Q: What does binary-encounter-Bethe (BEB) theory on Hartree-Fock orbitals with an ωB97M-V threshold give for gaseous Rh(NH2)(OAc)2 (name: bis(acetato)(amido)rhodium) (remark: not checked against measurements; its ionization threshold is unsure)?
A: The electron-impact ionization rate coefficient (Maxwellian electrons, kT = 2 eV) is 3.2e-16 m³/s.